First-principles data

We ran PET-MAD-S 1.6 (machine-learned potential) on Cd4Mg2TeSSe4 (No. 12) and found that its bulk modulus K is 63 GPa.